crystal, space group, case, theory, result
tin telluride Sn3Te4, #166, -, r2SCAN, "signed spin polarisation of the current (majority +, minority −) 0.00 %; min. plasma freq. over all directions 3.28 eV; ħω_p (largest principal component) 4.01 eV; ρλ 22.1 10⁻¹⁶ Ω m²; ρλ along the best axis 17.1 10⁻¹⁶ Ω m²; highest ρλ among the transport axes 26.0 10⁻¹⁶ Ω m²"
Co2CaGeO6, #148, -, DD-r²SCANH with spin-orbit coupling, difference between the lowest direct and fundamental band gaps (E_dir − Eg) in DD-r2SCANH 0.01 eV
lutetium copper oxide LuCuO2, #166, temperature: 300, r2SCAN, "r2SCAN-BTE phonon thermal conductivity at room temperature, maximised over all directions 22.73 W/m-K; direction-averaged phonon thermal conductivity of the isotopically pure crystal at room temperature from the Boltzmann transport equation with r2SCAN 20.69 W/m-K; τ_4ph⁻¹/τ_tot⁻¹ for heat-carrying modes (r2SCAN-BTE, T = 300 K) 14.1 %; mean free path above which phonons carry half of the heat at room temperature (Boltzmann transport, r²SCAN) 169.3 nm; r2SCAN-BTE κl ∥ a at room temperature 19.37 W/m-K; b-axis κl at room temperature obtained by solving the BTE with the r²SCAN functional 19.37 W/m-K"
Be3As2, P42/nmc, temperature: 300, Boltzmann equation in r²SCAN, "average lattice thermal conductivity at room temperature from the Boltzmann transport equation with r2SCAN 11.81 W/m-K; lattice thermal conductivity along the least conductive direction at room temperature (BTE, r2SCAN) 8.26 W/m-K; κL,max/κL,min at room temperature (r2SCAN, BTE) 1.65; average relative linewidth ⟨Γ/ω⟩ at room temperature from the r2SCAN phonon Boltzmann equation 1.56 %; off-diagonal fraction κOD/κL at room temperature (BTE, r2SCAN) 5.73 %"
potassium strontium bismuth oxide KSrBi2O6, #121, -, r2SCAN, G 64 GPa; elastic modulus 163 GPa
tantalum tin germanide Ta5Sn2Ge, #63, -, r²SCAN+rVV10, ΔHf -0.07 eV per atom
Bi3SbS6, #12, -, r2SCAN, crystallographic density Dx 5.42 g/cm^3; signed distance to the hull of all other phases (positive above) 32 meV atom⁻¹; E_coh per atom 3.08 eV per atom
Pb3Ca2Si3O11, #174, -, r²SCAN+rVV10, V/N 14.9 Å³ per atom
CdPd15Pt18Se30, P-43m, -, r2SCAN, bulk modulus 117 GPa
yttrium silver magnesium telluride YAgMgTe3, #160, -, HSE06, calculated bandgap 1.94 eV
GdNi2O5, Pbam, -, r²SCAN+U, ΔHf -1.81 eV per atom
Fe3Ni, R-3m, -, r2SCAN, "maximum local magnetic moment 2.86 μB; volume magnetization μ0M 2.30 T; absolute DOS spin polarization at EF 49 %; lowest energy among non-FM spin configurations, referenced to FM 161 meV per magnetic atom"